Computed values

DFT-PBE run on Cs2LiInCl6 [#166] finished: electron effective mass m* = 0.74 m_0
DFT-PBE run on HfZr2O6 [#139], at 12 GPa finished: electron effective mass m* = 0.77 m_0